[scalar-relativistic LDA] single gas-phase pair of neutral Hf and Hg atoms, energy: CM frame, scattering: classical, potential: repulsive part, state: lowest found (remark: not checked against measurements): transport cross section at 100 eV = 5.59 Å², transport cross section at 300 eV = 3.69 Å², transport cross section at 1000 eV = 2.20 Å², transport cross section at 3000 eV = 1.30 Å²